When the (11-20) surface plane of KPF6 [R-3] (11.0 Å film) is calculated with DFT-r2SCAN, the electron affinity is 1.14 eV.
We ran SOGGA on the (11-20) surface plane of RhPtCu2 [R3m] (6.6 Å film) and found that its work function is 4.69 eV.
When a neutral C vacancy (site 1 of 2) in Ti5C4O [R-3m] (40-atom cell) is calculated with r2SCAN+rVV10, the density of states within about 0.4 eV of the Fermi level is 0.334 states/eV per atom.
We ran HISS on Ta2Ir5RuSi4 [I4/mmm] and found that its energy of mixing from TaRu3Si2 and TaIr3Si2 in the P4/mmm structure is -100.7 meV/atom.
We ran DFT-PBEsol on the (10-10) surface of IrCo4Pt [P-3m1] (11.3 Å film) and found that its magnetic moment is 1.26 μB/atom.
We ran DFT-r2SCAN on a neutral O interstitial in Ti2Pt9Ge [P4/mmm] (24-atom cell) and found that its largest shift of a host atom is 0.500 Å.
We ran WC on a Va_P^× center (next to 3 Ag, 1 Cd and 3 La) in LaAgCdP2 [P3m1] (45-atom cell, from the pure elements) (remark: doubtful: it includes the strain energy of another functional's geometry) and found that its formation energy is 2.69 eV.
When a Cr_Mn center in Nb6MnAl [Pm-3] (1 in 4) is calculated with DFT-r2SCAN, the density of states within about 0.4 eV of the Fermi level is 0.748 states/eV per atom.
We ran DFT-HSE06 on a Va_Nb^× center in Ti2NbSi2 [P4/mbm] (30-atom cell) and found that its density of states within about 0.4 eV of the Fermi level is 0.441 states/eV per atom.
We ran DFT-PBEsol on Sb substituting for Te (next to 2 Nb and 1 V) in a sheet of Nb3VTe8 (12.5% Sb) (remark: not the ground state) and found that its density of states within about 0.4 eV of the Fermi level is 0.719 states/eV per atom, its spin polarisation near the Fermi level is 4.14 %, its net spin moment of the cell is 1.01 μB and its largest spin moment on one atom is 0.807 μB.
We ran DFT-HSE06 on the (010) surface plane of Hg3S2Se [Cc] (6.3 Å film) and found that its electron affinity is 4.36 eV.
We ran DFT-HSE06 on the (110) surface plane of Co3CuAl2 [P4mm] (3.9 Å film) (remark: doubtful: it includes the strain energy of another functional's geometry) and found that its surface energy is 1.41 J/m2.
When the (001) surface plane of YNi4Sn6 [I-42m] (9.3 Å film) is calculated with DFT (LDA), the surface energy is 0.79 J/m2.
We ran rev-vdW-DF2 on the (100) surface plane of TaIr2Cu [I4/mmm] (7.9 Å film) (remark: doubtful: it includes the strain energy of another functional's geometry) and found that its surface energy is 3.15 J/m2.
We ran DFT-PBEsol on a S_Se center (next to 2 Sn and 1 V) in a sheet of VSnSe4 (12.5% S) and found that its density of states within about 0.4 eV of the Fermi level is 0.440 states/eV per atom, its spin polarisation near the Fermi level is 2.25 %, its net spin moment of the cell is 0.758 μB and its largest spin moment on one atom is 0.421 μB.
When AlBiS2 [P2/c] is calculated with rev-vdW-DF2 (remark: doubtful: it includes the strain energy of another functional's geometry), the formation energy is -0.91 eV/atom.